Calculated properties

Within harmonic transition-state theory on RPBE//rev-vdW-DF2, CH₃OH* → CH₂OH* + H* on Mo(110) precovered with 1.8 CH₂CHCHCH₂/nm² (cell cross-section 1.12 nm^2) (remark: the layer has a lower arrangement that the search missed) is found to have a lg(k_fwd/s⁻¹) at 200 °C of 3.7, a lg(k_fwd/s⁻¹) at 300 °C of 5.2, a lg(k_fwd/s⁻¹) at 400 °C of 6.3 and a log10 of the reverse rate coefficient in s⁻¹ per surface site at 300 °C, for unit coverages of the reacting species of 1.2.